Calculated properties

RPBE on r2SCAN+rVV10 geometries run on single Pd atom on free-standing graphene with a V_C monovacancy, 2% biaxial tensile strain (remark: the same calculation in r2SCAN+rVV10 missed its lab check) finished: binding energy at the global-minimum site with respect to the free atom, positive if bound = 5.03 eV, E_TS (through-sheet penetration, free atom = 0) = -2.11 eV, energy at the global minimum site vs. adatom on the pristine sheet = -4.27 eV, E_TS for penetration vs. adatom on the pristine sheet = -1.35 eV